DFT (r2SCAN) gives hydrogen interstitial (H_i) in a-In-Sn-Zn-O with In:Sn:Zn = 3:1:2 (charge -1, as a hydroxyl whose O is bonded to In at 2.16 Å, In at 2.17 Å, In at 2.28 Å, with the next O 1.29 Å from H) (remark: a learned potential made the glass; this method's wavenumbers just missed their lab check) a harmonic O–H stretch wavenumber of 1976 cm⁻¹, a length of the O–H bond of 1.059 angstrom and a net atomic charge of H from Bader analysis of 0.63 e.
DFT (r2SCAN) gives interstitial H in amorphous In-Sn oxide (In:Sn = 9:1) (charge -1, as a hydroxyl whose O is bonded to In at 2.17 Å, In at 2.20 Å, In at 2.50 Å, with the next O 1.72 Å from H) (remark: a learned potential made the glass; this method's wavenumbers just missed their lab check) a harmonic O–H stretch wavenumber of 3145 cm⁻¹, a length of the O–H bond of 0.992 angstrom and a net atomic charge of H from Bader analysis of 0.60 e.
DFT (r2SCAN) gives hydrogen interstitial (H_i) in a-In-Ga-Mg-O with In:Ga:Mg = 1:1:1 (charge +1, as a hydroxyl whose O is bonded to Ga at 1.84 Å, Mg at 1.91 Å, with the next O 1.64 Å from H) (remark: a learned potential made the glass; this method's wavenumbers just missed their lab check) a harmonic O–H stretch wavenumber of 3091 cm⁻¹, a length of the O–H bond of 0.996 angstrom and a net atomic charge of H from Bader analysis of 0.64 e.
DFT (r2SCAN) gives hydrogen interstitial (H_i) in a-In-Ga-Sn-O with In:Ga:Sn = 1:1:1 (charge -1, as a hydroxyl whose O is bonded to Sn at 2.06 Å, In at 2.26 Å, with the next O 1.47 Å from H) (remark: a learned potential made the glass; this method's wavenumbers just missed their lab check) a harmonic O–H stretch wavenumber of 2874 cm⁻¹, a length of the O–H bond of 1.005 angstrom and a net atomic charge of H from Bader analysis of 0.63 e.
DFT (r2SCAN) gives interstitial hydrogen in amorphous indium silicon oxide (In:Si = 5:1) (charge +1, as a hydroxyl whose O is bonded to In at 2.19 Å, In at 2.27 Å, In at 2.30 Å, with the next O 2.21 Å from H) (remark: a learned potential made the glass; this method's wavenumbers just missed their lab check) a harmonic O–H stretch wavenumber of 3690 cm⁻¹, a length of the O–H bond of 0.969 angstrom and a net atomic charge of H from Bader analysis of 0.57 e.
DFT (r2SCAN) gives interstitial H in a-InGaZnO4 at a reduced density of 5.53 g/cm³ (charge +1, as a hydroxyl whose O is bonded to In at 2.09 Å, In at 2.18 Å, with the next O 2.4 Å from H) (remark: a learned potential made the glass; this method's wavenumbers just missed their lab check) a harmonic O–H stretch wavenumber of 3706 cm⁻¹, a length of the O–H bond of 0.968 angstrom and a net atomic charge of H from Bader analysis of 0.58 e.
DFT (r2SCAN) gives interstitial hydrogen in amorphous indium tin oxide (In:Sn = 5:1) (charge -1, as a hydroxyl whose O is bonded to Sn at 2.16 Å, In at 2.24 Å, Sn at 2.27 Å, with the next O 1.66 Å from H) (remark: a learned potential made the glass; this method's wavenumbers just missed their lab check) a harmonic O–H stretch wavenumber of 3047 cm⁻¹, a length of the O–H bond of 1.000 angstrom and a net atomic charge of H from Bader analysis of 0.63 e.